r²SCAN gives CuZnGa3 (space group C2/m) a hyperbolic bandwidth of 0.00 eV and an interband ε2 averaged over 800–2500 nm of 62.
r²SCAN gives NbRuPd2 (space group P4/mmm) a hyperbolic bandwidth of 0.00 eV and an interband ε2 averaged over 800–2500 nm of 48.